First-principles data

According to r²SCAN, an In atom (bonded to 4 O at 2.03 to 2.13 Å) in In-Ga-O in the amorphous phase (In:Ga at. ratio 2:1) (quenched, defect-free, sample ID 7) (remark: such values missed their lab check, which had only other elements; a learned potential made the glass) has a C_Q(¹¹⁵In) of -165 MHz and an asymmetry η_Q of the quadrupole coupling tensor of 0.58.
According to LAK on r2SCAN geometries, an In atom (bonded to 5 O; 2.47 Å from the defect) at interstitial H (charge +1; as a hydroxyl; nearest metals In at 2.5 Å, In at 2.6 Å, In at 2.7 Å, In at 2.8 Å and In at 3.2 Å) in In-Zn-O in the amorphous phase (In:Zn at. ratio 5:1) (remark: such values missed their lab check, which had only other elements; a learned potential made the glass) has a C_Q(¹¹⁵In) of 292 MHz.
According to r²SCAN, an In atom (bonded to 6 O at 2.12 to 2.28 Å) in In-Zn-O in the amorphous phase (In:Zn at. ratio 2:1) (quenched, defect-free, sample ID 4) (remark: such values missed their lab check, which had only other elements; a learned potential made the glass) has a C_Q(¹¹⁵In) of 134 MHz and an asymmetry η_Q of the quadrupole coupling tensor of 0.51.